Computed values

With r2SCAN+rVV10, we obtain for a top In atom (originally bonded to 3 O and 3 F) carrying 3 acac (the surface has 3 F fewer) on fluorinated bixbyite In2O3(111), with 3.4 F per nm² (1.78 nm² cell) (remark: a state may be metastable) a Bader charge of the In atom of 1.97 e, a total Bader charge on the ligands of -2.12 e, an outward atomic displacement of In of 0.19 Å, a shortest In–surface bond length of 2.09 Å and a remaining surface coordination of the In atom, ligands excluded of 3.

Calculations on a top In atom (originally bonded to 6 F) carrying 3 OCH3 (the surface has 3 F fewer) on InF3(01-12) (1.17 nm² cell) with r2SCAN+rVV10 yield a Bader charge of the In atom of 2.13 e, a total Bader charge on the ligands of -1.88 e, an outward atomic displacement of In of 0.09 Å, a shortest In–surface bond length of 2.09 Å and a remaining surface coordination of the In atom, ligands excluded of 3.